## CH3O adsorbed on Rh(111) precovered with 9.9 F per nm², 1.01 nm² cell
rev-vdW-DF2 results
shortest bond from adsorbate O to surface Rh: 2.06 Å
C-H bond length within the adsorbate: 1.10 Å
C-O bond length within the adsorbate: 1.46 Å